Within SevenNet-l3i5 (machine-learned potential), trigonal ordered Ta0.25Nb0.75NBr (space group P3m1) (remark: doubtful: it includes the strain energy of another functional's geometry) is found to have an energy of mixing from NbNBr and TaNBr in the P3m1 structure of -6.629 meV/atom.